{"formula": "monoclinic HfO2(001) with a bridging hydroxyl coverage of 7.6 OH/nm²", "case": "reaction O-H* + Ta(NtBu)(NEt2)3 → O-Ta(NtBu)(NEt2)2* + HNEt2 (first ligand exchange), cell cross-section 1.06 nm² parallel to the surface", "xc": "ωB97M-V//r2SCAN+rVV10", "remark": "r2SCAN+rVV10 missed its lab check on barriers; a lower path may exist; crowded by its periodic images", "transition-state energy relative to the adsorbed state [eV]": 0.44, "TS energy vs. separated reactants [eV]": -1.38, "reverse barrier height with respect to the products in their adsorbed state [eV]": 0.74}
{"formula": "α-Al2O3(0001) bearing 15.3 bridging OH per nm² (hydroxylated)", "case": "reaction O-H* + InCp → O-In* + CpH (first ligand exchange), calculated in a cell of 1.37 square nanometers", "xc": "r2SCAN+rVV10", "remark": "this method missed its lab check on barriers", "transition-state energy above the adsorbed reactants [eV]": 1.23, "energy of the transition state with respect to the infinitely separated reactants [eV]": 0.67, "back-reaction barrier from the surface-bound products [eV]": 0.61, "overall ΔE‡ including the desorption step (greatest rise from any state to any that follows it) [eV]": 1.23}
{"formula": "α-cristobalite SiO2(101) with 4.9 Q3 silanols (single Si-OH) per nm²", "case": "reaction O-Si(OEt)3* → O-SiH(OEt)2* + MeCH=O (β-hydride elimination; following O-H* + Si(OEt)4 → O-Si(OEt)3* + EtOH; the grafted Si is bonded to one O of the surface), cell cross-section 1.63 nm² parallel to the surface", "xc": "HSE06-D3(BJ)//r2SCAN+rVV10", "remark": "not checked against measurements", "activation barrier [eV]": 3.32, "reverse barrier height with respect to the products in their adsorbed state [eV]": 1.37}
{"formula": "otherwise clean 2×1-reconstructed Ge(001) under an in-plane strain of −1.5%", "case": "reaction GeH3* → GeH2* + H* (decomposition of an adsorbed fragment; the group's H moves to a surface Ge atom that is three or more bonds from its site) at the two atoms of one dimer (Ge-GeH3 and Ge-H), cell cross-section 2.48 nm² parallel to the surface", "xc": "r2SCAN+rVV10", "remark": "this method missed its lab check on barriers; a lower path may exist", "activation barrier [eV]": 1.27, "activation energy of the reverse reaction [eV]": 0.74}
{"formula": "a-Ta2O5 surface, OH coverage 4.7 nm⁻²", "case": "reaction O-H* + O-HfCl3* → (O)2HfCl2* + HCl (later ligand exchange; following O-H* + HfCl4 → O-HfCl3* + HCl; the grafted Hf is bonded to two O and one OH of the surface), cell cross-section 1.27 nm² parallel to the surface", "xc": "r2SCAN+rVV10", "remark": "this method missed its lab check on barriers; may be largely strain; one patch of a glass that a learned potential made", "activation barrier [eV]": 0.98, "ΔE‡_rev (referenced to an intermediate) [eV]": 0.21, "E_a,overall incl. desorption (largest energy increase from any state to a later one) [eV]": 1.15}
{"formula": "(0001)-oriented β-Si3N4 with a mixed surface termination of F (6.0 per nm²) and NH (6.0 per nm²)", "case": "ligand transfer F* + HBr → Br* + HF, which hands Br to a top Si atom (originally bonded to 3 N and 1 F), simulation cell with a 1.50 nm² cross-section parallel to the surface", "xc": "ωB97M-V//r2SCAN+rVV10 with a CCSD(T) cluster correction", "remark": "r2SCAN+rVV10 missed its lab check on barriers", "ΔE‡ relative to the adsorbed state [eV]": 2.40, "E_TS relative to the separated reactants [eV]": 2.13, "energy barrier of the back reaction from the adsorbed products [eV]": 1.62, "E_a,overall (largest rise from any state to a later one, incl. desorption) [eV]": 2.40}
{"formula": "Si(001)-(2×1)-H surface with SB steps (rebonded)", "case": "reaction H* + H* → H2(g) (recombinative desorption) at the two atoms of the upper terrace's last dimer (Si-H and Ge-H), cell cross-section 4.73 nm² parallel to the surface", "xc": "r2SCAN+rVV10", "remark": "this method missed its lab check on barriers", "activation barrier [eV]": 2.21, "reverse barrier height with respect to the products in their adsorbed state [eV]": 0.45}
{"formula": "InGaZnO4 (amorphous)", "case": "reaction Ga-O + H2O → Ga-OH + H-O of one molecule with one Ga-O bond, for the bond with the lowest-lying transition state identified", "xc": "r2SCAN+rVV10", "remark": "barely checked against measurements; a learned potential made the glass; probably about 0.2 eV too low, to judge by coupled cluster on molecules; the search is unsure in glasses with a metal; the molecule may have easier ways to react; a higher saddle may lie on the way; includes the molecule's move from another atom, where it may react more easily", "barrier height from the molecule's lowest-energy configuration adjacent to the bond [eV]": 0.87}